{"formula": "FeAs2O6", "sg": "C2/m", "xc": "r2SCAN+U", "elastic modulus c44 [GPa]": 44.0, "elastic modulus c55 [GPa]": 54.9, "elastic modulus c66 [GPa]": 93.2, "elastic modulus c15 [GPa]": 3.5, "elastic modulus c25 [GPa]": -4.0, "elastic modulus c35 [GPa]": -4.0}
{"formula": "TiNb2S6 (titanium niobium sulfide)", "sg": "C2/m", "xc": "r2SCAN+rVV10", "elastic modulus c11 [GPa]": 49.4, "elastic modulus c12 [GPa]": 20.4, "elastic modulus c13 [GPa]": 29.6, "elastic modulus c22 [GPa]": 171, "elastic modulus c23 [GPa]": 26.6, "elastic modulus c33 [GPa]": 130}
{"formula": "ErGa", "sg": "Cmcm", "xc": "DFT (r2SCAN)", "elastic modulus c11 [GPa]": 121, "elastic modulus c12 [GPa]": 45.6, "elastic modulus c13 [GPa]": 56.4, "elastic modulus c22 [GPa]": 155, "elastic modulus c23 [GPa]": 38.4, "elastic modulus c33 [GPa]": 133}
{"formula": "Y-Rh-Al compound Y6Rh2Al", "sg": "Immm", "xc": "DFT (r2SCAN)", "elastic modulus c44 [GPa]": 34.3, "elastic modulus c55 [GPa]": 28.0, "elastic modulus c66 [GPa]": 26.2}
{"formula": "monoclinic SrAl2O4", "xc": "DFT (r2SCAN)", "elastic modulus c46 [GPa]": 2.7}
{"formula": "V5O9 (vanadium oxide)", "sg": "P1", "xc": "r2SCAN+U", "elastic modulus c44 [GPa]": 87.6, "elastic modulus c55 [GPa]": 102, "elastic modulus c66 [GPa]": 106, "elastic modulus c14 [GPa]": 13.1, "elastic modulus c15 [GPa]": 16.5, "elastic modulus c16 [GPa]": -21.9}
{"formula": "Y4Ru7Ge6 (yttrium ruthenium germanide)", "sg": "Im-3m", "xc": "DFT (r2SCAN)", "elastic modulus c11 [GPa]": 250, "elastic modulus c12 [GPa]": 105, "elastic modulus c44 [GPa]": 93.3}
{"formula": "Ba2Rh2Sb (barium rhodium antimonide)", "sg": "C2/c", "xc": "r2SCAN+rVV10", "elastic modulus c11 [GPa]": 92.0, "elastic modulus c12 [GPa]": 46.6, "elastic modulus c13 [GPa]": 49.3, "elastic modulus c22 [GPa]": 89.3, "elastic modulus c23 [GPa]": 47.9, "elastic modulus c33 [GPa]": 108}
{"formula": "HfZnAl4", "sg": "Cmmm", "xc": "DFT (r2SCAN)", "elastic modulus c44 [GPa]": 56.1, "elastic modulus c55 [GPa]": 91.2, "elastic modulus c66 [GPa]": 49.2}
{"formula": "dittmarite-type NH4CoPO4·H2O", "xc": "r2SCAN+U+rVV10", "remark": "elastically unstable", "elastic modulus c11 [GPa]": 132, "elastic modulus c12 [GPa]": 41.1, "elastic modulus c13 [GPa]": 39.5, "elastic modulus c22 [GPa]": 78.2, "elastic modulus c23 [GPa]": 32.0, "elastic modulus c33 [GPa]": 112}
{"formula": "La3BeCrS7", "sg": "P63", "xc": "DFT (r2SCAN)", "elastic modulus c11 [GPa]": 107, "elastic modulus c12 [GPa]": 34.9, "elastic modulus c13 [GPa]": 41.8, "elastic modulus c33 [GPa]": 82.0, "elastic modulus c44 [GPa]": 34.6}
{"formula": "TlEuPS4", "sg": "Pnma", "xc": "r2SCAN+rVV10", "elastic modulus c44 [GPa]": 14.9, "elastic modulus c55 [GPa]": 24.3, "elastic modulus c66 [GPa]": 6.9}
{"formula": "CoGa2", "sg": "Fddd", "xc": "DFT (r2SCAN)", "elastic modulus c11 [GPa]": 237, "elastic modulus c12 [GPa]": 86.3, "elastic modulus c13 [GPa]": 50.3, "elastic modulus c22 [GPa]": 196, "elastic modulus c23 [GPa]": 40.8, "elastic modulus c33 [GPa]": 228}
{"formula": "MgCoB4", "sg": "Pbam", "xc": "DFT (r2SCAN)", "elastic modulus c11 [GPa]": 482, "elastic modulus c12 [GPa]": 132, "elastic modulus c13 [GPa]": 80.5, "elastic modulus c22 [GPa]": 477, "elastic modulus c23 [GPa]": 81.8, "elastic modulus c33 [GPa]": 374}
{"formula": "La4BiTe2S", "sg": "P2/m", "xc": "r2SCAN+rVV10", "elastic modulus c11 [GPa]": 106, "elastic modulus c12 [GPa]": 32.8, "elastic modulus c13 [GPa]": 50.5, "elastic modulus c22 [GPa]": 104, "elastic modulus c23 [GPa]": 49.4, "elastic modulus c33 [GPa]": 86.8}
{"formula": "Rh-Pt compound Rh3Pt4", "sg": "Immm", "xc": "DFT (r2SCAN)", "elastic modulus c11 [GPa]": 408, "elastic modulus c12 [GPa]": 182, "elastic modulus c13 [GPa]": 156, "elastic modulus c22 [GPa]": 287, "elastic modulus c23 [GPa]": 180, "elastic modulus c33 [GPa]": 395}
{"formula": "PtGe3P2", "sg": "P1", "xc": "DFT (r2SCAN)", "elastic modulus c11 [GPa]": 179, "elastic modulus c12 [GPa]": 67.6, "elastic modulus c13 [GPa]": 84.8, "elastic modulus c22 [GPa]": 243, "elastic modulus c23 [GPa]": 54.4, "elastic modulus c33 [GPa]": 197}
{"formula": "LaScSi3 (lanthanum scandium silicide)", "sg": "Cmcm", "xc": "DFT (r2SCAN)", "elastic modulus c11 [GPa]": 145, "elastic modulus c12 [GPa]": 55.7, "elastic modulus c13 [GPa]": 64.4, "elastic modulus c22 [GPa]": 177, "elastic modulus c23 [GPa]": 53.8, "elastic modulus c33 [GPa]": 179}
{"formula": "CuAl(SO4)2Cl·14H2O", "sg": "P-1", "xc": "r2SCAN+rVV10", "elastic modulus c11 [GPa]": 46.6, "elastic modulus c12 [GPa]": 27.7, "elastic modulus c13 [GPa]": 22.4, "elastic modulus c22 [GPa]": 54.4, "elastic modulus c23 [GPa]": 32.4, "elastic modulus c33 [GPa]": 42.4}
{"formula": "LaCuAgSi2 (lanthanum copper silver silicide)", "sg": "I-4m2", "xc": "DFT (r2SCAN)", "elastic modulus c11 [GPa]": 179, "elastic modulus c12 [GPa]": 57.4, "elastic modulus c13 [GPa]": 73.6, "elastic modulus c33 [GPa]": 175, "elastic modulus c44 [GPa]": 80.0, "elastic modulus c66 [GPa]": 56.4}
{"formula": "SbH3SO4F6", "sg": "P-1", "xc": "r2SCAN+rVV10", "elastic modulus c24 [GPa]": -1.4, "elastic modulus c25 [GPa]": -1.6, "elastic modulus c26 [GPa]": 1.9, "elastic modulus c34 [GPa]": -0.3, "elastic modulus c35 [GPa]": -0.3, "elastic modulus c36 [GPa]": 2.7}
{"formula": "LaAgBiO (lanthanum silver bismuth oxide)", "sg": "P4/nmm", "xc": "DFT (r2SCAN)", "elastic modulus c11 [GPa]": 86.5, "elastic modulus c12 [GPa]": 72.9, "elastic modulus c13 [GPa]": 44.7, "elastic modulus c33 [GPa]": 72.1, "elastic modulus c44 [GPa]": 32.0, "elastic modulus c66 [GPa]": 44.2}
{"formula": "Y2Co12Si7", "sg": "P-6", "xc": "DFT (r2SCAN)", "elastic modulus c11 [GPa]": 287, "elastic modulus c12 [GPa]": 149, "elastic modulus c13 [GPa]": 121, "elastic modulus c33 [GPa]": 261, "elastic modulus c44 [GPa]": 114}
{"formula": "Mg-Ga-Sn compound Mg5GaSn6", "sg": "Cmmm", "xc": "DFT (r2SCAN)", "elastic modulus c11 [GPa]": 60.3, "elastic modulus c12 [GPa]": 54.7, "elastic modulus c13 [GPa]": 38.4, "elastic modulus c22 [GPa]": 60.7, "elastic modulus c23 [GPa]": 37.5, "elastic modulus c33 [GPa]": 72.8}